compound; space group; system; method; result; lab value
zinc telluride; No. 216; under an applied pressure of 1.5 GPa; PBEsol; "C44 33.38 GPa; Hill-averaged Poisson ratio 0.313; aggregate compressional wave velocity V_P 3.919 km s⁻¹; polycrystalline transverse sound velocity 2.044 km s⁻¹; θ_D^el 226.4 K"; "ZnTe (B3, F-43m) at ambient pressure: C44 31.3 GPa (single crystal, 295 K); ZnTe (F-43m) at ambient pressure: Poisson's ratio 0.31, longitudinal speed of sound 3.8 km/s (298 K), Debye temperature 222 K"
LiIrIn2; Fm-3m; -; BLYP; "average DOS within approximately ±0.2 eV of the Fermi level 0.458 states/eV per atom; mean magnitude of the group velocity on the Fermi surface 7.634 10⁵ m/s"; -
cubic rhenium(VI) oxide; -; -3% (111) biaxial strain, out-of-plane dimension fixed; AM05; computed E_g 0.00 eV; unstrained ReO3 (Pm-3m): band gap 0 eV (metallic, no gap)
niccolite (nickel monoarsenide); -; (0001) in-plane biaxial strain of -1%; PBEsol; strain perpendicular to the (0001) plane 0.986 %; -